SnGe₇ (P3m1), +1.5% (0001) biaxial strain | SevenNet-0 (machine-learned potential) | volume 26 Å³/atom
Ta₅VC₆ (P3̄m1) | DFT-PBE | volume 11 Å³/atom
InGaS₃ (C2/m) | DFT-PBEsol | volume 21 Å³/atom
GaAl₂P₃ (C222), -3% (010) biaxial strain | GFN1-xTB (tight binding) | volume 21 Å³/atom